Calculated properties

NiAgIn4 intermetallic (space group #123), at 3 GPa by HSE06 (remark: without LO-TO splitting) => highest zone-center phonon 197 cm-1